Crystal & Case & Theory & Shortest bond from adsorbate N to surface Pd [Å] & Maximum adsorption-induced N–H bond length change [Å] & Maximum change in N–N bond length upon adsorption [Å] \\
\hline
N2H4 adsorbed on bare Pd(111) & coverage 0.95 per nm², intact & r2SCAN+rVV10 & 2.09 & 0.012 & 0.009 \\